First-principles data

crystal  symmetry  case  theory  remark  theoretical lowest direct band-gap energy E_dir [eV]
trigonal Y₃Sc₂AlN₆  No. 156  -3% isotropic strain within the (0001) plane  PBE  doubtful: the gap is so narrow that the bands may be crossed or inverted  0.722
GeS₂  -  freestanding sheet  PBE  -  1.573
monoclinic ZnSnO₂  No. 11  -  mBJ  -  2.242
WMoSe2Te2  P3m1  +2.25% biaxial strain in the (0001) plane  PBEsol  -  0.996
HgZnO2  P3m1  -  PBE0  -  0.642
cubic SrF₂  -  -  HSE03  -  8.932
Pb2BiTaO6  Amm2  -  PBEsol  -  1.786
AgP₂BiSe₆  -  freestanding sheet, -3% equibiaxial in-plane strain  HSE06@PBE  -  2.570